Calculated properties

formula, space group, theory, result
strontium lanthanum copper oxide Sr2LaCu3O6, P4/mmm, r²SCAN+U, ⟨q_Bader⟩(Sr) 1.61 e; ⟨q_Bader⟩(La) 2.10 e; ⟨q_Bader⟩(Cu) 0.86 e; ⟨q_Bader⟩(O) -1.31 e
francium osmium oxide Fr4OsO6, R-3c, DFT-r2SCAN, ⟨q_Bader⟩(Fr) 0.89 e; ⟨q_Bader⟩(Os) 2.90 e; ⟨q_Bader⟩(O) -1.08 e
ClI3Ru, Cmcm, r²SCAN+rVV10, ⟨q_Bader⟩(Ru) 0.72 e; ⟨q_Bader⟩(I) -0.07 e; ⟨q_Bader⟩(Cl) -0.52 e
YFeAl2 intermetallic, Cmcm, DFT-r2SCAN, ⟨q_Bader⟩(Y) 1.56 e; ⟨q_Bader⟩(Fe) -2.38 e; ⟨q_Bader⟩(Al) 0.41 e
Sr3Ru4Ga4 intermetallic, I-43m, DFT-r2SCAN, ⟨q_Bader⟩(Sr) 1.34 e; ⟨q_Bader⟩(Ru) -0.75 e; ⟨q_Bader⟩(Ga) -0.26 e
V5W2Mo4 intermetallic, C2/m, DFT-r2SCAN, ⟨q_Bader⟩(V) 0.51 e; ⟨q_Bader⟩(W) -0.40 e; ⟨q_Bader⟩(Mo) -0.43 e
nickel zinc germanide Ni2ZnGe, P4/mmm, DFT-r2SCAN, ⟨q_Bader⟩(Ni) -0.18 e; ⟨q_Bader⟩(Zn) 0.36 e; ⟨q_Bader⟩(Ge) 0.01 e
ordered Zr1.5Ti0.5Sn, Ibam, DFT-r2SCAN, ⟨q_Bader⟩(Zr) 1.04 e; ⟨q_Bader⟩(Ti) 0.68 e; ⟨q_Bader⟩(Sn) -1.89 e
LaSn5, Immm, DFT-r2SCAN, ⟨q_Bader⟩(La) 1.44 e; ⟨q_Bader⟩(Sn) -0.29 e
ScHf2Ga9 intermetallic, P4/mmm, DFT-r2SCAN, ⟨q_Bader⟩(Sc) 1.40 e; ⟨q_Bader⟩(Hf) 1.31 e; ⟨q_Bader⟩(Ga) -0.45 e
Ba2AgAu3Sn4, P-4m2, DFT-r2SCAN, ⟨q_Bader⟩(Ba) 1.31 e; ⟨q_Bader⟩(Ag) -0.38 e; ⟨q_Bader⟩(Au) -1.03 e; ⟨q_Bader⟩(Sn) 0.21 e
RbNa2Ge2Br7, Imm2, r²SCAN+rVV10, ⟨q_Bader⟩(Rb) 0.89 e; ⟨q_Bader⟩(Na) 0.87 e; ⟨q_Bader⟩(Ge) 0.99 e; ⟨q_Bader⟩(Br) -0.66 e
La8Ru2Ir3 intermetallic, C2/m, DFT-r2SCAN, ⟨q_Bader⟩(La) 1.13 e; ⟨q_Bader⟩(Ru) -1.77 e; ⟨q_Bader⟩(Ir) -1.84 e
MgGa14Sn intermetallic, Amm2, DFT-r2SCAN, ⟨q_Bader⟩(Mg) 1.52 e; ⟨q_Bader⟩(Ga) -0.10 e; ⟨q_Bader⟩(Sn) -0.13 e
lanthanum indium molybdenum oxide LaInMo2O8, P-3m1, r²SCAN+U, ⟨q_Bader⟩(La) 2.30 e; ⟨q_Bader⟩(In) 0.92 e; ⟨q_Bader⟩(Mo) 2.76 e; ⟨q_Bader⟩(O) -1.09 e
scandium manganese carbide Sc5Mn2C7, Cmmm, DFT-r2SCAN, ⟨q_Bader⟩(Sc) 1.67 e; ⟨q_Bader⟩(Mn) 0.76 e; ⟨q_Bader⟩(C) -1.41 e
AcCrOSe2, C2/m, DFT-r2SCAN, ⟨q_Bader⟩(Cr) 1.37 e; ⟨q_Bader⟩(Ac) 2.14 e; ⟨q_Bader⟩(O) -1.39 e; ⟨q_Bader⟩(Se) -1.06 e
yttrium iridium silicide Y4Ir7Si6, Im-3m, DFT-r2SCAN, ⟨q_Bader⟩(Y) 1.80 e; ⟨q_Bader⟩(Ir) -1.30 e; ⟨q_Bader⟩(Si) 0.32 e
lanthanum silver gallium telluride La2AgGaTe5, Cmc2_1, r²SCAN+rVV10, ⟨q_Bader⟩(Ag) 0.23 e; ⟨q_Bader⟩(La) 1.72 e; ⟨q_Bader⟩(Ga) 0.67 e; ⟨q_Bader⟩(Te) -0.87 e
radium plutonium oxide Ra2Pu2O7, Imma, r²SCAN+U, ⟨q_Bader⟩(Ra) 1.64 e; ⟨q_Bader⟩(Pu) 2.62 e; ⟨q_Bader⟩(O) -1.22 e
Ce4O4S3, Pbam, DFT-r2SCAN, ⟨q_Bader⟩(Ce) 2.16 e; ⟨q_Bader⟩(O) -1.24 e; ⟨q_Bader⟩(S) -1.22 e
CaY3Ag4 intermetallic, P4/mmm, DFT-r2SCAN, ⟨q_Bader⟩(Ca) 1.33 e; ⟨q_Bader⟩(Y) 1.60 e; ⟨q_Bader⟩(Ag) -1.53 e
yttrium zirconium sulfide Y6ZrS8, Fm-3m, DFT-r2SCAN, ⟨q_Bader⟩(Y) 1.81 e; ⟨q_Bader⟩(Zr) 1.74 e; ⟨q_Bader⟩(S) -1.58 e
thallium gold chloride Tl5AuCl8, I-4, r²SCAN+rVV10, ⟨q_Bader⟩(Tl) 0.73 e; ⟨q_Bader⟩(Au) 0.84 e; ⟨q_Bader⟩(Cl) -0.56 e
Sc3PdPt2 intermetallic, P4/mmm, DFT-r2SCAN, ⟨q_Bader⟩(Sc) 1.66 e; ⟨q_Bader⟩(Pd) -1.49 e; ⟨q_Bader⟩(Pt) -1.74 e
CaPd2Zn3 intermetallic, P6/mmm, DFT-r2SCAN, ⟨q_Bader⟩(Ca) 1.42 e; ⟨q_Bader⟩(Pd) -0.79 e; ⟨q_Bader⟩(Zn) 0.06 e
PtF4, Cmce, r²SCAN+rVV10, ⟨q_Bader⟩(Pt) 2.05 e; ⟨q_Bader⟩(F) -0.51 e
NiPdGaAl intermetallic, F-43m, DFT-r2SCAN, ⟨q_Bader⟩(Ni) -0.73 e; ⟨q_Bader⟩(Pd) -1.47 e; ⟨q_Bader⟩(Ga) 0.37 e; ⟨q_Bader⟩(Al) 1.83 e
C4H6NiS6, P21/c, r²SCAN+rVV10, ⟨q_Bader⟩(Ni) 0.56 e; ⟨q_Bader⟩(C) -0.30 e; ⟨q_Bader⟩(H) 0.07 e; ⟨q_Bader⟩(S) 0.04 e
Pt3Au intermetallic, Pm-3m, DFT-r2SCAN, ⟨q_Bader⟩(Pt) -0.02 e; ⟨q_Bader⟩(Au) 0.07 e
Ni2Pt8Cu intermetallic, C2/m, DFT-r2SCAN, ⟨q_Bader⟩(Ni) 0.52 e; ⟨q_Bader⟩(Pt) -0.19 e; ⟨q_Bader⟩(Cu) 0.47 e
PSc4SiTe2, P2/m, DFT-r2SCAN, ⟨q_Bader⟩(Sc) 1.62 e; ⟨q_Bader⟩(Si) -1.97 e; ⟨q_Bader⟩(P) -1.90 e; ⟨q_Bader⟩(Te) -1.30 e